According to GGA-PBEsol, a neutral Sr-site vacancy in Cu<sub>4</sub>Sr<sub>2</sub>GeP<sub>3</sub> in P-4m2, tetragonal (supercell size: 40 atoms) has a density of states within about 0.4 eV of the Fermi level of 0.338 states/eV per atom.

According to LDA, Cu on the Ge site in La<sub>4</sub>GeAs<sub>2</sub> in I-42d, tetragonal (1 of 4 replaced) has a density of states within about 0.4 eV of the Fermi level of 0.820 states/eV per atom.

At the HSE level, a neutral Ag-site vacancy (4-fold site) in InZn<sub>4</sub>Ag<sub>3</sub>La<sub>2</sub> in P-4m2, tetragonal (supercell size: 30 atoms) shows a density of states within about 0.4 eV of the Fermi level of 0.580 states/eV per atom.

At the optB88-vdW level, a neutral Mo-on-Os antisite in LiMoOsAl in F-43m (32-atom cell) shows a density of states within about 0.4 eV of the Fermi level of 0.382 states/eV per atom.

At the HSEsol level, La6SiP2Se3 in C2/m shows a density of states within about 0.4 eV of the Fermi level of 0.279 states/eV per atom.

At the HSE level, SrCuGe in P-6m2 (remark: doubtful) shows a density of states within about 0.4 eV of the Fermi level of 0.424 states/eV per atom.

At the r²SCAN level, Se on the S site (next to 3 Cu and 1 Ge) in Cu<sub>2</sub>GeS<sub>3</sub> in Imm2, orthorhombic (1 of 15 replaced) shows a density of states within about 0.4 eV of the Fermi level of 0.118 states/eV per atom.

At the TM level, Br on the Se site (site 3 of 3) in Ti<sub>5</sub>Se<sub>8</sub> in C2/m, monoclinic (1 of 16 replaced) shows a density of states within about 0.4 eV of the Fermi level of 0.730 states/eV per atom.

According to GGA-PBEsol, Mn on the Ti site in Pd<sub>5</sub>Ti<sub>2</sub> in P-1, triclinic (1 of 8 replaced) has a density of states within about 0.4 eV of the Fermi level of 0.717 states/eV per atom, a spin polarisation near the Fermi level of -3.41 %, a net spin moment of the cell of 3.395 μB and a largest spin moment on one atom of 3.687 μB.

According to HSE, Au<sub>6</sub>TiZr in C2/m, monoclinic has a density of states within about 0.4 eV of the Fermi level of 0.495 states/eV per atom.

According to PBEsol+D3(BJ), Cu<sub>6</sub>BaAs<sub>2</sub> in P4/mmm, tetragonal has a density of states within about 0.4 eV of the Fermi level of 0.313 states/eV per atom.

At the r²SCAN+SOC level, Bi on the Ge site in Hf<sub>2</sub>Ge in I4/mcm, tetragonal (1 of 8 replaced) shows a density of states within about 0.4 eV of the Fermi level of 0.365 states/eV per atom.